compound; space group; system; method; σ_true at 15% tensile strain [GPa]; σ_true at 17.5% tensile strain [GPa]; σ_true at 17.8% tensile strain [GPa]; σ_true at 18.1% tensile strain [GPa]; σ_true at 18.4% tensile strain [GPa]; σ_true at 20% tensile strain [GPa]
silicon nitride; P31c; α-Si₃N₄ structure type, [21̄1̄0] uniaxial tensile loading, transverse and shear stresses relaxed; RPBE; 41.8; 45.0; 45.0; 45.0; 43.5; 23.8